Computed values

WC run on CaMg5Sn6, film, in (010) orientation,, thickness ≈ 14 Å, indexed as {110} in the underlying tetragonal cell, Zn substituted for the outermost Mg finished: work function = 4.2 eV
hybrid DFT (HSE06) run on AgAuPdSn [F-43m], (110) surface, 4.6 Å film finished: calculated band gap = 0.0 eV
DFT (LDA) run on tetragonal La2AsSe [P4/mmm], neutral selenium self-interstitial (Se_i), 32-atom simulation cell, with respect to the elemental phases (remark: doubtful: it includes the strain energy of another functional's geometry) finished: defect formation energy = 0.5 eV
DFT (PBEsol) run on rhombohedral MgZr2N(11-20) [R3m], 9.8 Å thick finished: surface energy = 1.7 J/m2
DFT (PBEsol) run on Zr3PtN [Cmcm], (110) surface, 9.6 Å film finished: calculated band gap = 0.0 eV
DFT (PBEsol) run on trigonal Co6PdNi(11-20) [P3m1], 6.3 Å thick finished: work function = 4.6 eV
DFT (r2SCAN) run on A15 V3Pd, cobalt at the vanadium position (Co_V), 1 out of 24 finished: density of states within about 0.4 eV of the Fermi level = 1.241 states/eV per atom
r²SCAN+D4+SOC run on laitakarite (Bi4Se3), silver at the bismuth position (Ag_Bi) (6-fold site), x_Ag = 6.25% finished: calculated gap between filled and empty levels = 0.000 eV
SCAN+rVV10 run on tetragonal Hf2TiSi2 [P4/mbm] finished: volume = 17 Å³/atom
DFT (r2SCAN) run on rhombohedral BaPb3(0001) [R-3m], 14.3 Å thick finished: density of states within about 0.2 eV of the Fermi level = 0.478 states/eV per atom
r²SCAN+SOC run on tetragonal CaPdBN(100) [P4/nmm], 13.1 Å thick (remark: doubtful: it includes the strain energy of another functional's geometry) finished: surface energy = 1.3 J/m2
r²SCAN+SOC run on tetragonal Ti2IrGe2(100) [P4/mnc], 9.6 Å thick finished: work function = 4.0 eV
DFT (PBEsol) run on MgRuGa2 [P21/c] finished: calculated band gap = 0.0 eV
PBE0 run on CdGePAs [Cc] finished: calculated band gap = 1.7 eV
hybrid DFT (HSE06) run on rutile VO2 [P42/mnm], Pb substituting for V, 1 in 8 (remark: doubtful: it includes the strain energy of another functional's geometry) finished: substitution energy = 5.4 eV
DFT (LDA) run on trigonal Pt2NiCu9(0001) [P-3m1], 12.5 Å thick finished: density of states within about 0.2 eV of the Fermi level = 0.434 states/eV per atom